DFT results

CuPt-ordered In₀.₅Ga₀.₅Sb(112̄0) surface [R3m], 6.8-Å-thick slab / HSE06 / ionization potential (IP) 4.97 eV
Pd2Pt2Br7Cl, sheet / LDA (remark: doubtful) / ionization potential (IP) 6.14 eV